[r2SCAN+rVV10, quasi-harmonic to first order] alpha-bismuth oxide: r2SCAN-calculated average linear thermal expansivity at T = 300 K = 9.5 ppm/°C, r²SCAN mean coefficient of linear thermal expansion (CLTE) between 300 and 1000 K = 9.8 ppm/°C, thermodynamic Gruneisen parameter γth at T = 300 K from the r2SCAN meta-GGA = 0.81, constant-volume thermal pressure coefficient at 300 K from the r2SCAN functional = 1.77 MPa/K; vs expt.: linear thermal expansion coefficient 14 10⁻⁶/K (α, 298 to 1003 K, mean over a temperature range)
[r2SCAN] Co₂ZnGe [Fm3̄m]: maximum on-site magnetic moment = 0.76 μB, magnetic polarization J = 0.00 T, absolute value of the spin polarization at EF = 0.00 %, energy gain of the FM state over the most stable alternative spin configuration = -34 meV per magnetic atom
[r2SCAN+U] MgNi₂W₃O₁₂ [P2/c]: V/N = 11 Å3/atom
[r2SCAN+rVV10] AuCu3-type ThSn₃: E_form = -0.5 eV/atom
[the Bethe-Salpeter equation for an X-ray absorption spectrum (on r2SCAN's bands)] Rb₂Li₂GeO₄ [P1̄], element: O, site: O2 (remark: at one of O's 4 sites): O K-edge XANES first-peak cross section (BSE) = 1.50 Mb
[r2SCAN] Ca3MnO4 [C2/m]: E_form = -2.9 eV/atom
[r2SCAN] monoclinic V6C5 [C2/m]: magnetic moment per atom = 0.0 Bohr magnetons per atom
[r2SCAN] cadmium diarsenide(100) [I4₁22]: surface formation energy = 0.5 J/m^2
[r2SCAN] Ge₂TeS [R3̄m]: E_form = 0.0 eV/atom
[Boltzmann equation in r2SCAN] Cu₃SbTe₄ [I4̄2m] (remark: without scattering by electrons; metallic, and in good metals electrons carry most of the heat; the lattice part leaves out scattering by electrons, so may be too high): κL anisotropy (max/min) at 300 K from the r²SCAN phonon BTE = 1.24, lattice thermal conductivity along the least conductive direction at 300 K (BTE, r2SCAN) = 5.13 W/mK, average lattice thermal conductivity at 300 K (r2SCAN) = 5.93 W/mK; vs expt.: Cu3SbTe4 (phase not stated): thermal conductivity 5 W/(m K) (300 K)
[Ziman's formula (on r2SCAN's electron-phonon coupling, with PBEsol's spin-orbit correction)] Y₃Mg₂Os [Cmmm]: r2SCAN phonon-limited temperature coefficient of resistivity α at 300 K with any correction for spin-orbit coupling = 0.359 % per K
[r2SCAN+U] Mg₂Mn(PO₄)₂ [P2₁/c]: E_form = -2.8 eV/atom